Simulation summary

An O atom (bonded to 1 Ga and 2 Zn at 1.83 to 1.95 Å) in a-In–Ga–Zn–O with cation ratio In:Ga:Zn = 1:3:6 (defect-free, melt-quenched sample 2) was studied in HSE06 on r2SCAN geometries (remark: such values missed their lab check; a learned potential made the glass; the sign means little, as η is near 1), where its oxygen-17 quadrupolar coupling C_Q equals 4.15 MHz. An O atom (of a hydroxyl; neighbours In at 2.14 Å (which has 6 O), In at 2.15 Å (5 O); H at 0.963 Å; 0.96 Å from the defect) at interstitial H (charge -1; as a hydroxyl; nearest metals In at 2.6 Å, In at 2.6 Å, In at 2.8 Å, Zn at 3.1 Å and In at 3.2 Å) in amorphous In-Ga-Zn oxide (In:Ga:Zn = 2:2:1) was studied in LAK on r2SCAN geometries (remark: such values missed their lab check; a learned potential made the glass; metals trap two of the electrons, and in HSE06 such forms are almost never as stable as charge +1; includes a lasting rearrangement of the glass), where its oxygen-17 quadrupolar coupling C_Q equals -7.55 MHz and its asymmetry parameter of the nuclear quadrupole interaction equals 0.43. Within HSE06 on r2SCAN geometries, an O atom (bonded to 1 In and 2 Ga at 1.84 to 2.10 Å) in amorphous In-Ga-Zn oxide (In:Ga:Zn = 4:2:3) (defect-free, quenched sample 5) (remark: such values missed their lab check; a learned potential made the glass) is found to have an oxygen-17 quadrupolar coupling C_Q of 5.14 MHz. An O atom (bonded to 2 In and 2 Zn; 3.48 Å from the defect) at an O vacancy (charge +2; the missing O was bonded to 3 In and 1 Ga; nearest metals In at 2.0 Å, Ga at 2.2 Å, In at 2.4 Å, In at 2.8 Å and Zn at 3.5 Å) in amorphous InGaZnO4 of low density (4.75 g/cm³) was studied in r²SCAN (remark: such values missed their lab check; a learned potential made the glass), where its oxygen-17 quadrupolar coupling C_Q equals 3.18 MHz and its asymmetry parameter of the nuclear quadrupole interaction equals 0.01. An O atom (bonded to 1 In and 2 Ga at 1.86 to 2.11 Å) (the higher in coupling of 2 such) in a-In–Ga–Zn–O with cation ratio In:Ga:Zn = 1:4:1 (defect-free, melt-quenched sample 1) was studied in LAK on r2SCAN geometries (remark: such values missed their lab check; a learned potential made the glass), where its oxygen-17 quadrupolar coupling C_Q equals 3.67 MHz. An O atom (bonded to 2 In and 2 Zn; to 3 In and 2 Zn without the defect; 2.83 Å from the defect) at an O vacancy holding one H (charge +1; as H on metal; the missing O was bonded to 1 In and 3 Zn; nearest metals Zn at 2.0 Å, Zn at 2.0 Å, In at 2.4 Å, Zn at 2.4 Å and Zn at 3.2 Å) in non-crystalline In-Zn oxide of metal composition In:Zn = 1:3 was studied in r²SCAN (remark: such values missed their lab check; a learned potential made the glass), where its oxygen-17 quadrupolar coupling C_Q equals 1.56 MHz and its asymmetry parameter of the nuclear quadrupole interaction equals 0.41. Within HSE06 on r2SCAN geometries, an O atom (bonded to 2 In and 2 Zn; 2.80 Å from the defect) at interstitial H (charge -1; as H on metal; nearest metals Zn at 1.7 Å, In at 2.0 Å, Zn at 3.0 Å, In at 3.0 Å and Zn at 3.5 Å) in a-In–Ga–Zn–O with cation ratio In:Ga:Zn = 2:1:3 (remark: such values missed their lab check; a learned potential made the glass; usually not the lowest form at this charge) is found to have an oxygen-17 quadrupolar coupling C_Q of 3.28 MHz. Within LAK on r2SCAN geometries, an O atom (bonded to 3 In and 1 Zn; 3.53 Å from the defect) at interstitial H (charge -1; as H on metal; nearest metals In at 1.9 Å, In at 2.2 Å, In at 2.6 Å, In at 3.2 Å and In at 3.3 Å) in a-In–Ga–Zn–O with cation ratio In:Ga:Zn = 10:1:1 (remark: such values missed their lab check; a learned potential made the glass; usually not the lowest form at this charge) is found to have an oxygen-17 quadrupolar coupling C_Q of -2.66 MHz.